DFT results

Within DFT (r2SCAN), Ca4Au5Ge3 (space group Cm) is found to have a net magnetization of 0.00 μB/atom. Ag16Zn8Sn7MoTe8S24 (space group Cm, #8) was studied in r2SCAN+rVV10, where its formation enthalpy equals -0.38 eV atom⁻¹. the (11-20) Mn3Co3Ga2 surface (space group R3m, #160) was studied in RPBE, where its E_ads(N) from RPBE equals -1.06 eV. The (102) surface of Ti2NbPd (space group P4/mmm) was studied in DFT (r2SCAN), where its specific surface energy equals 2.01 J/m².